First-principles data

- amorphous In-Ga mixed oxide with a molar In-to-Ga ratio of 1:5, Ga atom (bonded to 4 O; 2.90 Å from the defect) at interstitial H (charge -1; as H on metal; nearest metals Ga at 1.6 Å, Ga at 2.9 Å, In at 3.4 Å, In at 3.4 Å and Ga at 3.5 Å): DFT-r2SCAN (remark: such values missed their lab check; a learned potential made the glass; usually not the lowest form at this charge) ⁷¹Ga C_Q -16.9 MHz, electric field gradient asymmetry parameter 0.81
- In-Ga-Zn oxide (amorphous, 2:3:1 metal atomic ratio), Ga atom (neighbours O at 1.83, 1.90, 1.91 and 1.94 Å; H at 1.74 Å; nearest metal In at 3.08 Å; 1.74 Å from the defect) at an O vacancy holding one H (charge +1; as H on metal; the missing O was bonded to 2 In and 2 Ga; nearest metals In at 2.1 Å, Ga at 2.2 Å, Ga at 2.4 Å, In at 2.5 Å and Zn at 2.9 Å): HSE06 on r²SCAN geometries (remark: such values missed their lab check; a learned potential made the glass) ⁷¹Ga C_Q 24.0 MHz, electric field gradient asymmetry parameter 0.22
- amorphous In-Ga oxide (In:Ga = 1:2), Ga atom (bonded to 4 O at 1.79 to 1.87 Å), defect-free, quenched sample 4: LAK on r²SCAN geometries (remark: such values missed their lab check; a learned potential made the glass) ⁷¹Ga C_Q -18.9 MHz
- In-Ga-Zn oxide (amorphous, 1:4:1 metal atomic ratio), Ga atom (bonded to 5 O; 3.28 Å from the defect) at interstitial H (charge -1; as H on metal; nearest metals Ga at 1.7 Å, Zn at 1.9 Å, Ga at 2.5 Å, Ga at 2.6 Å and Ga at 3.2 Å): DFT-r2SCAN (remark: such values missed their lab check; a learned potential made the glass; usually not the lowest form at this charge) ⁷¹Ga C_Q -15.9 MHz, electric field gradient asymmetry parameter 0.13
- amorphous Ga-Zn mixed oxide with a molar Ga-to-Zn ratio of 2:1, Ga atom (neighbours O at 1.81, 1.86 and 1.86 Å; H at 1.69 Å; nearest metal Ga at 3.01 Å; 1.69 Å from the defect) at an O vacancy holding one H (charge +1; as H on metal; the missing O was bonded to 3 Ga; nearest metals Ga at 1.8 Å, Ga at 1.9 Å, Ga at 2.8 Å, Ga at 3.5 Å and Ga at 3.7 Å): DFT-r2SCAN (remark: such values missed their lab check; a learned potential made the glass; includes a lasting rearrangement of the glass) ⁷¹Ga C_Q -13.3 MHz, electric field gradient asymmetry parameter 0.23
- non-crystalline Ga₂O₃, Ga atom (bonded to 5 O; to 4 O without the defect; 2.60 Å from the defect) at interstitial H (charge -1; as a hydroxyl; nearest metals Ga at 2.4 Å, Ga at 2.5 Å, Ga at 2.6 Å, Ga at 2.6 Å and Ga at 2.9 Å): HSE06 on r²SCAN geometries (remark: such values missed their lab check; a learned potential made the glass; metals trap two of the electrons; includes a lasting rearrangement of the glass) ⁷¹Ga C_Q -14.6 MHz
- amorphous Ga-Zn mixed oxide with a molar Ga-to-Zn ratio of 5:1, Ga atom (neighbours O at 1.82, 1.87, 1.94, 1.95 and 2.05 Å; nearest metal Ga at 2.85 Å; 3.02 Å from the defect) at an O vacancy (charge +2; the missing O was bonded to 3 Ga; nearest metals Ga at 2.6 Å, Ga at 2.7 Å, Ga at 2.8 Å, Ga at 3.0 Å and Ga at 3.4 Å): LAK on r²SCAN geometries (remark: such values missed their lab check; a learned potential made the glass; the sign means little, as η is near 1) ⁷¹Ga C_Q -14.2 MHz, electric field gradient asymmetry parameter 0.89
- amorphous In-Ga mixed oxide with a molar In-to-Ga ratio of 2:1, Ga atom (bonded to 4 O; 3.09 Å from the defect) at interstitial H (charge +1; as a hydroxyl; nearest metals In at 2.5 Å, In at 2.7 Å, In at 2.7 Å, In at 2.8 Å and In at 2.9 Å): HSE06 on r²SCAN geometries (remark: such values missed their lab check; a learned potential made the glass) ⁷¹Ga C_Q 16.2 MHz